First-principles data

| formula | space group | method | E$_{f}$ [eV atom⁻¹] |
|---|---|---|---|
| KMn4NCl6 | F-43m | r²SCAN+U | -1.42 |
| LiGdO$_{2}$ | Pnma, No. 62 | r²SCAN | -3.07 |